First-principles data

crystal & system & functional & result \\
\hline
the product complex of the gas-phase ligand exchange MoH(O)2I + SiH4 → MoH2(O)2 + SiH3I & singlet & ωB97X-D3(BJ) & Si-I distance (bond that the reaction forms) 2.46 Å; Si-I Mayer bond order (bond that the reaction forms) 1.00 \\
transition state of the gas-phase ligand exchange SiH2I2 + Si(CH3)3(N(CH3)2) → SiH2IN(CH3)2 + SiI(CH3)3 & singlet pathway & ωB97X-D3(BJ) & Si-I distance (forming bond) 2.84 Å; Si-I Mayer bond order (forming bond) 0.53 \\